Crystal & Symmetry & Case & Method & Remark & Result \\
\hline
AlClI₃(ads) → AlI₃(ads) + Cl(ads) on Al-terminated D023-ZrAl₃(110) & - & - & harmonic transition-state theory on rev-vdW-DF2 & this method missed its lab check on barriers; an earlier saddle may be higher & lg(k_fwd/s⁻¹) at 200 °C 5.8; lg(k_fwd/s⁻¹) at 300 °C 7.0; lg(k_fwd/s⁻¹) at 400 °C 7.8; log10 of the reverse rate constant in s⁻¹ at 300 °C, per site at unit coverages -2.7 \\
bare (101) surface of anatase TiO₂ & - & ordered monolayer of the sulfonic acid C10H5F17O3S (R-SO3H → RSO3* + H*, R = 1H,1H,2H,2H-perfluorodecyl, H* on a surface anion) & BEEF-vdW on rev-vdW-DF2 geometries & not checked against measurements; a small difference, which magnifies errors & energy change per molecule added on taking the packing density from 2.07 to 2.58 per nm² (negative if energy is released) -3.0 eV; energy change per molecule added on taking the packing density from 2.58 to 3.45 per nm² (negative if energy is released) -2.3 eV \\
amorphous Ga2O3 & - & one Kr atom, at one cell's lowest site, centred 2.38 Å from the nearest atom of the undisturbed glass, closest contact Kr to O 2.68 Å, at rest & r2SCAN+rVV10 & a learned potential made the glass & net atomic charge on Kr (Bader) 0.01 e; largest single-atom displacement of the glass network 0.52 Å; glass strain energy 0.46 eV \\
pristine Ru(0001) slab & - & band of the symmetric In-C stretch of CH3 bonded to In (one mode per cell) at the reacting site after the step InMe3 → InMe2* + Me*, 1.0 nm² cell & r2SCAN+rVV10 & the product may have lower forms & d_avg of the bonds involved in the stretching mode 2.190 Å; Cartesian force constant of the bonded pair projected onto the bond axis 7.4 eV/Å² \\
hexagonal tantalum(III) nitride & P6̄m2, No. 187 & substitutional vanadium impurity at the Ta site, rich limits set by the pure elements or spontaneous vacancies, ignoring other compounds & RPBE on r2SCAN geometries & not checked against measurements & V impurity formation energy in the Ta-rich limit, referenced to bulk V 0.19 eV; V impurity formation energy in the N-rich limit, referenced to bulk V -1.70 eV \\
reactant complex of the gas-phase ligand exchange Ir(Me-amd)(CO)2 + SiH2Cl2 → IrCl(CO)2 + SiH2ClN(C(CH3)(NCH3))(CH3) & - & singlet; Me-amd: N,N'-dimethylacetamidinate & PW6B95-D3(BJ)//ωB97X-D3(BJ) & not checked against measurements & enthalpy at 298 K with respect to the infinitely separated reactants -26.4 kJ/mol \\
aqueous-phase scission of the titanium–oxygen bond in Ti(OH)₂F-OTi(OH)₃ (a molecular model for TiO₂) by the HF₂⁻ ion & - & 3 further explicit waters, etchant at 1 mol/L, a path on which the metal first binds the new group & ωB97M-V/C-PCM//B3LYP-D4 & this method missed its lab check; the metal has fewer neighbors than in many solids, so may react far more easily than its film; the metal may hold too few waters; ωB97M-V's barriers on metals are below measured ones; forms with a further bridge, which can be much lower, were left out & decadic logarithm of the Eyring–Polanyi rate per bond in s⁻¹ at 25 °C with etchant at 1 mol dm⁻³ 1.3 \\
zinc blende aluminum monophosphide & - & F interstitial, charge -1 & HSE06 (partly with r2SCAN force constants) + T-matrix & not checked against measurements; the defect's scattering is probably a little low; a charged defect's resonance can depend on the cell's size; rough, as an atom is too loosely held to be harmonic & frequency of the lowest phonon-scattering resonance, sharp or broad, determined from scattering phase shifts 1.6 THz \\
bixbyite diindium trioxide & - & substitutional Zn impurity at the In site next to a substitutional Zn impurity at the In site, charge -1, spin 1/2, on the In site with 6 O at a mean 2.18 Å and the In site with 6 O at a mean 2.19 Å, about C1 symmetry, nucleus: In with 6 O at 2.14 to 2.21 Å, 3.97 Å from the atom with the most spin & HSE & this charge is never the stable one; the isotropic part lacks core polarization & A(¹¹⁵In) principal value (smallest in magnitude) -41.8 MHz; A(¹¹⁵In) principal value (second largest in magnitude) -44.7 MHz; ¹¹⁵In HFC tensor principal value of greatest magnitude -45.2 MHz \\
(101̄0) face of GaN with no preadsorbed species & - & etch step *GaBr + HBr(g) → *GaBr-Br + H (on 1 N), where Br is shared with Ga (HBr splitting its H-Br bond; once the site has reacted with 1 HBr), 0.99 nm² cell & HSE06-D3(BJ)//r2SCAN+rVV10 & not checked against measurements & ΔE_ads prior to reaction (< 0 when bound) -0.84 eV \\
clean (110)-oriented RuAl surface & - & C atom (bonded to 2 H, C and Ru, and to Ru of the surface) of intact adsorbed (2,4-dimethylpentadienyl)(ethylcyclopentadienyl)ruthenium, coverage 1.00 per nm² & PBEsol ΔSCF on r2SCAN+rVV10 geometries & its lab check passed, but had no case like this; partly dissociated, with a bond stretched by over 18% & C 1s core-level binding energy (CLBE, Fermi-level reference, aligned to one measured peak) 284.37 eV \\
amorphous Ga-Zn oxide (Ga:Zn = 2:1) & - & O atom (bonded to 3 Ga at 1.87 to 2.15 Å), defect-free, quenched sample 5 & HSE06 on r2SCAN geometries & such values missed their lab check; a learned potential made the glass & ¹⁷O quadrupole coupling constant (C_Q) 4.41 MHz \\
am-InGaZnO₄ & - & 19 O atoms (those within 4 Å of the defect) at an O vacancy with one H 2.3 Å away (charge -1; as H on metal; the missing O was bonded to 3 In and 1 Ga; the metals nearest to the vacant site are In at 1.9 Å, In at 1.9 Å, Ga at 2.1 Å, In at 2.6 Å and Ga at 3.6 Å) & r²SCAN & not checked against measurements; a learned potential made the glass; it may ionize in a larger cell; metals trap two of the electrons, and in HSE06 such forms are almost never as stable as charge +1; without the cell's charged background, about 0.2 eV higher per unit of positive charge & average initial-state O 1s BE shift vs. the same atoms in the defect-free cell 0.06 eV \\
reaction Rh(cod)(Cp)* + O* → Rh(cod)* + cyclo[CH(O)CHCHCHCH]* on Rh(211) & - & cod: 1,5-cyclooctadiene & rev-vdW-DF2 & this method puts whole depositions too far uphill; an adsorbate's ring lies on the surface, and has nearly left its metal & ΔE_rxn (species adsorbed separately) -0.71 eV \\
the aqueous conversion of [Mn(C2H5O7P2)(H2O)4]⁻ (octahedral, sextet, ligand bound by 2 phosphoryl O, protonated at alcohol O and phosphoryl O) to [Mn(C2H5O7P2)(H2O)2]⁻ (square pyramidal, sextet, ligand bound by 3 phosphoryl O, protonated at alcohol O and phosphoryl O) & - & balanced by liquid water; ligand, in any protonation state: 1-hydroxyethane-1,1-diphosphonate & PBE0-D3(BJ)/SMD//B3LYP-D4 with no outer waters & not checked against measurements & standard Gibbs energy change (ΔG°, 25 °C) 10.5 kJ/mol \\
substrate-free Hf₀.₅Zr₀.₅O₂ film 6 cation layers thick, cut parallel to the (001) plane of the tetragonal P42/nmc crystal & - & indexed on a 3.6 × 3.6 × 5.2 Å cell, Hf and Zr in alternate planes, with 1 × (3 O replaced by 2 N) on each face per 26 Å² cell & LDA on r2SCAN+rVV10 geometries & not checked against measurements; the film left that phase as it relaxed, and what it became depends on the search; the bare film is only metastable & reaction energy per 3 O replaced by 2 N in the bare film, consuming NH₃ and releasing H₂O (negative if favorable) 5.063 eV \\
hydroxylated hexagonal La2O3(0001), with 10.0 OH per nm² & - & band of the antisymmetric La-O stretch of OH bonded to three La (mixed with the bend of OH bonded to three La; 2 modes per cell) at the reacting site after the step O-H* + MoO2Cl2 → O-MoO2Cl* + HCl, 1.2 nm² cell & rev-vdW-DF2 & such values missed their lab check in r2SCAN+rVV10; one of several forms of this termination; the product may have lower forms; less sure, as it couples to atoms that were held & mean harmonic wavenumber weighted by IR intensity 415 cm-1 \\
adsorbate-free β-Si₃N₄(101̄0) & - & surface N atom (bonded to H and 2 Si; level with the adsorbate-free surface's top heavy atom) beside reacted HCl (split into Cl (on Si) and H (on N)), coverage 0.76 per nm² & r2SCAN ΔSCF on r2SCAN+rVV10 geometries & its lab check passed, but had no case like this; other products may be lower & N 1s core-level binding energy (CLBE, from the surface's pre-adsorption vacuum level, aligned to one measured peak) 403.38 eV; ΔBE(N 1s) vs. the substrate peak -0.13 eV; initial-state N 1s chemical shift referenced to the substrate signal -0.60 eV; N 1s core-level shift from the substrate line (final-state part only) 0.47 eV \\
α-cristobalite SiO2(101) with 4.9 single silanols per nm² & - & reaction O-W(NtBu)2(NMe2)* + N2H4 → O-W(NtBu)2(NHNH2)* + HNMe2 (co-reactant's ligand exchange; following O-H* + W(NtBu)2(NMe2)2 → O-W(NtBu)2(NMe2)* + HNMe2; the grafted W is bonded to one O of the surface), 1.63 nm² cell & transition-state theory on rev-vdW-DF2//r2SCAN+rVV10 & r2SCAN+rVV10 missed its lab check on barriers; a higher saddle may lie on the way; a lower path may exist & log10 surface reaction rate constant (s⁻¹, from the adsorbed state, 300 °C) 4.1; log10 surface reaction rate constant (s⁻¹, from the adsorbed state, 400 °C) 5.5 \\
monoclinic ordered In₀.₁₂₅Al₀.₈₇₅N & Cm, No. 8 & substitutional Li impurity at the Al site, an ordered alloy, on the 2a site with 4 N neighbours at a mean 1.91 Å & DD-RSH-CAM & a lower state may be missing & PL FWHM (300 K, electron capture, initial charge -1) 0.63 eV \\
a-Si₂N₂O slab carrying 1.7 NH₂, 3.4 OH and 3.4 NH per nm² of surface & - & etch step (*N)(*O)2Si(NH2) + HF(g) + HF(g) → (*O)2SiF(NH2) + *NH + HF(g) (HF breaking the Si-N back bond, with a second HF as the proton's relay), at the Si that starts bonded to O at 1.63, O at 1.64, N at 1.71 and N at 1.72 Å, whose 1.72 Å bond breaks, 1.18 nm² cell & r2SCAN+rVV10 & one patch of a glass that a learned potential made; one site of one small amorphous model; the surface is metastable, as it has a lower form & highest occupied level of the slab relative to the vacuum level before reaction -5.58 eV; lowest unoccupied orbital energy of the initial slab on the absolute vacuum scale -1.15 eV \\
unsupported 6-cation-layer HfO₂ (1̄11) slab cleaved from the monoclinic P21/c phase & - & with 2 H2O taken up on each face, doped with 1 Si for Hf per 44 Å² cell, dopants in the outermost cation layer & LDA on r2SCAN+rVV10 geometries & the same calculation in r2SCAN+rVV10 missed its lab check; includes a lasting rearrangement of the host & Si segregation energy relative to the slab centre (negative if favourable) -1.350 eV per Si \\
individual iridium atom adsorbed on the (111) surface of aluminum under an equibiaxial compressive strain of 3% & - & - & RPBE & not checked against measurements & hopping barrier along the easiest diffusion direction 0.233 eV; E_a for exchange with a surface atom 0.505 eV \\
N interfacial diffusion along the coincidence boundary between Ir(111) and 3C-SiC(111) terminated by Si & - & matched at 4:3 surface cells, rotated by 30°, SiC strained by 1.9% and 1.9% & RPBE & the same calculation in r2SCAN missed its lab check; an idealized interface & E_a along [1̄01], with any defect formation energy included 1.74 eV; E_a along [12̄1], with any defect formation energy included 1.74 eV; activation energy in the easiest direction minus the bulk value -0.27 eV; activation energy in the easiest direction minus the bulk value, plus the segregation energy -1.95 eV \\